Computed values

YCCl (C2/m) by r²SCAN+rVV10 -> magnetic moment 0.0 μ_B/atom
Al8Ni4Sc (I4/mmm, No. 139) by DFT-r2SCAN -> magnetic moment 0.0 μ_B/atom
Pt5Si2 (I4/mmm, No. 139) by DFT-r2SCAN -> magnetic moment 0.0 μ_B/atom